{"formula": "cubic LuLaFe4", "sg": "F-43m, No. 216", "xc": "PBEsol", "average volume per atom [Å³/atom]": 15.5}
{"formula": "orthorhombic PbSnSSe", "sg": "Amm2, No. 38", "xc": "HSE06", "calculated energy band gap [eV]": 1.13}
{"formula": "Pb2BiNbO6", "sg": "P4/mmm", "xc": "LAK", "remark": "doubtful: it includes the strain energy of another functional's geometry", "formation energy [eV atom⁻¹]": -1.68}
{"formula": "YNbSe6", "case": "sheet", "xc": "PBE", "formation energy [eV atom⁻¹]": -0.88}
{"formula": "tetragonal germanium (Ge)", "sg": "P43212, No. 96", "xc": "HSE06", "calculated energy band gap [eV]": 1.01}
{"formula": "rhombohedral Ga2Al3P3As2", "sg": "R3m, No. 160", "case": "+1.5% uniaxial strain parallel to [0001]", "xc": "MACE-MPA-0 (machine-learned potential)", "energy relative to the unstrained structure [meV per atom]": 2.028, "uniaxial stress σ (positive in tension) [GPa]": 1.992}
{"formula": "orthorhombic AlB3N4", "sg": "Pmm2, No. 25", "case": "pressure: 2 GPa", "xc": "LDA", "calculated energy band gap [eV]": 1.96}
{"formula": "triclinic Ti2SiGeN4O2", "sg": "P1, No. 1", "case": "-1% (001) biaxial strain", "xc": "PBE", "calculated energy band gap [eV]": 2.48}